Simulation summary

[r²SCAN+rVV10] vertical platinum disulfide/Mo0.75W0.25S2 heterostructure of monolayers: E_bind = 16.08 meV Å⁻², vdW gap width = 3.39 Å, interfacial dipole = 0.005 eV
[r²SCAN+rVV10] vertical PtSeS/molybdenum diselenide heterostructure of monolayers: E_bind = 16.35 meV Å⁻², vdW gap width = 3.39 Å, interfacial dipole = 0.16 eV
[r²SCAN+rVV10] vertical indium monoselenide/tungsten disulfide heterostructure of monolayers: E_bind = 14.38 meV Å⁻², vdW gap width = 3.469 Å, interfacial dipole = 0.023 eV
[r²SCAN+rVV10] vertical WSeTe/WSi2N4 heterostructure of monolayers: E_bind = 19.41 meV Å⁻², vdW gap width = 3.562 Å, interfacial dipole = 0.145 eV
[r²SCAN+rVV10] vertical PtSSe/palladium disulfide heterostructure of monolayers: E_bind = 15.85 meV Å⁻², vdW gap width = 3.267 Å, interfacial dipole = 0.053 eV
[r²SCAN+rVV10] vertical tungsten sulfoselenide/WSeTe heterostructure of monolayers: E_bind = 17.94 meV Å⁻², vdW gap width = 3.67 Å, interfacial dipole = 0.117 eV
[r²SCAN+rVV10] vertical tin diselenide/MoSeTe heterostructure of monolayers (remark: unreliable, as it has next to no gap): E_bind = 15.27 meV Å⁻², vdW gap width = 3.676 Å, interfacial dipole = 0.434 eV